Computed values

formula & space group & case & theory & result \\
\hline
wurtzite AlN & P63mc & Pt on Al's site, charge -1, spin 1, about Cs symmetry, nucleus: N with 3 Al at 1.82 to 1.85 Å and 1 Pt at 2.17 Å, 2.17 Å from the atom with the most spin, mean of 2 alike & HSE & isotropic ¹⁴N hfcc 8.86 MHz; ¹⁴N anisotropic hyperfine constant b (A∥ = a + 2b) 3.83 MHz; quadrupolar coupling constant C_Q for nitrogen-14 2.10 MHz; η_EFG 0.23; site spin magnetisation (Voronoi-cell integration) 0.171 electrons; s-projected spin magnetization within the atom's PAW sphere 0.008 electrons \\
h-BN & P63/mmc & C on B's site next to Si on B's site, at the measured lattice, charge +1, spin 1/2, about C1 symmetry, nucleus: N with 2 B at 1.41 to 1.44 Å and 1 Si at 1.68 Å, 1.68 Å from the atom with the most spin & PBEsol on HSE06 geometries & isotropic ¹⁴N hfcc 14.8 MHz; ¹⁴N anisotropic hyperfine constant b (A∥ = a + 2b) 3.53 MHz; quadrupolar coupling constant C_Q for nitrogen-14 -1.30 MHz; site spin magnetisation (Voronoi-cell integration) 0.066 electrons \\